Computed values

When Cr3 Cs1 K2 Te6 (C2/m, monoclinic) (alternating spin-up and spin-down (100) planes) is calculated with SCAN0 (remark: doubtful: the k-points may have missed a band edge, or a crossing of bands), the computed VBM–CBM gap is 1.57 eV.